DFT results

compound  case  method  remark  ¹⁷O quadrupolar coupling constant C_Q [MHz]
underdense amorphous InGaZnO4 of density 5.24 g/cm³  O atom (bonded to 3 Ga at 1.83 to 1.95 Å), melt-quench model no. 1, without defects  HSE06 on r2SCAN geometries  such values missed their lab check; a learned potential made the glass  4.33